Simulation summary

Co(CH2CHCH2)(CO)3 adsorbed on Co/Si-terminated CoSi2(110); rev-vdW-DF2; length of the longest Co-C bond within the adsorbed species 2.11 Å; C-C bond length of the adsorbed species 1.41 Å; length of the longest C-O bond within the adsorbed species 1.16 Å